First-principles data

GeNi3Y2 (space group P6_3/mmc)
functional: r2SCAN meta-GGA
real relative permittivity (n² − k²) at 633 nm: 0.97
imaginary relative permittivity (2nk) at 633 nm: 23